{"formula": "cubic Ti8Mn4Be3Os", "sg": "Pm-3m", "case": "neutral titanium-on-manganese antisite defect (site 2 of 2), 32 atoms per supercell", "xc": "PBE", "degree of spin polarisation around E_F [%]": -4.07}